DFT results

HSE06 predicts that the point defect Beᵢ in diamond cubic silicon (space group Fd-3m, No. 227) (most stable geometry for each charge state) has a diagonal component of the isotropic elastic dipole tensor, P11 = P22 = P33 (charge state +2, EF at VBM, positive for lattice expansion) of 2.3 eV.
RPBE predicts that Zn on Al's site in B2 NiAl (space group Pm-3m) (remark: not checked against measurements) has an isotropic elastic dipole (positive for lattice expansion) of 0.2 eV.
r²SCAN predicts that interstitial Cu in zinc-blende SiGe (space group F-43m) (an ordered alloy, in its lowest form at each charge) (remark: not checked against measurements) has an elastic dipole P at charge 0, with Pij = P δij (positive for expansion of the host) of 3.7 eV.
DD-r2SCAN gives the point defect Cu_Ge in diamond-cubic germanium (space group Fd-3m, No. 227) (most stable geometry for each charge state) (remark: the spin is unsure) an elastic dipole P at charge 0, with Pij = P δij (positive for expansion of the host) of -1.7 eV.